DFT-r2SCAN predicts that Y on the Sr site (14-fold site) in Ga5InSr3Ba2 in P-6m2 (1 out of 12) has a lattice constant a of 5.867 Å, a lattice constant c of 10.73 Å, a mean distance from the doped site to its 14 nearest neighbours of 3.417 Å and a change in volume per atom of -1.377 %.